Calculated properties

Within PET-OMat-S (machine-learned potential), ScRuCo2C (P4/mmm) (+1% biaxial strain in the (001) plane) is found to have a volume per atom of 12.1 Å3/atom.
Within PBEsol, YInO3 (R3c) is found to have a heat of formation of -2.60 eV atom⁻¹.
tetragonal GaIr2Nb (I4/mmm) was studied in MACE-MPA-0 (machine-learned potential), where its volume per atom equals 15.2 Å3/atom.
Within r2SCAN, orthorhombic SnInAgZr (Pmmm) is found to have a volume per atom of 21.0 Å3/atom.
InGaSe2I2 (Cm) was studied in r²SCAN+D3(BJ), where its wavenumber of the lowest-lying optical phonon at the Brillouin zone centre (negative if imaginary) equals 28.00 cm^-1.
Within HSE06, rhombohedral SnCdLi2Br6 (R3) (-1.5% (10-10) biaxial strain) is found to have a calculated minimum direct band gap of 3.461 eV, a strain energy of 1.455 meV per atom and a mean in-plane stress σ∥ (positive = tensile) of -0.566 GPa.
Within r²SCAN+D3(BJ), rhombohedral GaIn3Se2S2 (R3m) (under uniaxial strain of +1.5% in the [11-20] direction) is found to have a wavenumber of the lowest-lying optical phonon at the Brillouin zone centre (negative if imaginary) of 18.62 cm^-1.
Within SCAN, tetragonal RuNbTa2 (P4/mmm) is found to have a density of states within about 0.2 eV of the Fermi energy of 0.469 states/eV per atom and an average vF of 5.995 10⁵ m/s.
Within HSE06, BaLaZn2In2 (P-3m1) is found to have an incompressibility of 40 GPa.
Within PET-MAD-S 1.6 (machine-learned potential), cubic Cu3AsS4 (P-43m) (remark: without LO-TO splitting) is found to have a top zone-centre optical mode of 321 cm^-1.
rhombohedral Rh3Sc2Mg2 (R-3m) was studied in PBEsol, where its calculated bandgap energy equals 0.00 eV.
Within SevenNet-0+D3(BJ) (machine-learned potential), monoclinic Bi3SbS3Te3 (Pm) is found to have a heat of formation of -0.34 eV atom⁻¹.
rhombohedral HgPdF6 (R-3) was studied in LDA+U (remark: without LO-TO splitting), where its top zone-centre optical mode equals 612 cm^-1.
Within MS2, cubic Ca4H5F3 (P-43m) is found to have a me* of 1.39 m_e.
cubic Ir4LaSr (F-43m) was studied in PBEsol+SOC, where its density of states within about 0.2 eV of the Fermi energy equals 0.956 states/eV per atom.
rhombohedral GaHgSbTe (R3m) was studied in r2SCAN, where its volume per atom equals 31.9 Å3/atom.
LuOI (P4/nmm) (on the lattice of LaOI) was studied in HSE06+BSE, where its refractive index at 589 nm including excitonic effects equals 2.363.
cubic ordered ZnSe0.25S0.75 (P-43m) was studied in vdW-DF3-opt2, where its heat of formation equals -0.83 eV atom⁻¹.
tetragonal Cs2K2SSe (P4mm) was studied in B1WC, where its threshold energy for strong absorption (10 per micrometer) equals 3.646 eV, its reflectance at 589 nm equals 11.68 %, its refractive index at 589 nm equals 2.038, its extinction coefficient k at 589 nm equals 0.000, its refractive index at 193 nm equals 1.564 and its extinction coefficient k at 193 nm equals 1.187.
Within HSE06, trigonal W2NiCoSb4 (P-3m1) is found to have a wavenumber of the lowest-lying optical phonon at the Brillouin zone centre (negative if imaginary) of 79.99 cm^-1.
Within PET-OMat-S (machine-learned potential), orthorhombic Hg2MgTe3 (Imm2) (6 GPa) is found to have a volume per atom of 31.6 Å3/atom.
Cs2Li2SnO4 (C2/m) was studied in HSE06, where its calculated bandgap energy equals 4.26 eV.
Within HSE06, trigonal Sc3N2 (P-3m1) (+0.5% (0001) biaxial strain) is found to have a volume per atom of 14.2 Å3/atom.
hexagonal tantalum heminitride (P6_3/mmc) (in the Mo2N lattice) was studied in PBEsol, where its density of states within about 0.2 eV of the Fermi energy equals 0.426 states/eV per atom.